## Ga2AlBP4 (space group I-42m)
r2SCAN+D3(BJ) results
volume per atom: 17.6 Å^3/atom

## YSbO2S (space group P3m1)
r2SCAN results
formation energy from the elements: -2.20 eV per atom

## Rb2InScS4 (space group P-3m1)
SCAN+rVV10 results
volume per atom: 24.4 Å^3/atom

## ordered LaSe0.75S0.25At (space group Cm)
HISS results
calculated Eg: 3.25 eV